tetragonal La₂NiPtBi₂ (P4̄m2, #115) by WC (remark: doubtful: it includes the strain energy of another functional's geometry) -> E_mix (ref. LaNiBi and LaPtBi, both F4̄3m) 11.01 meV per atom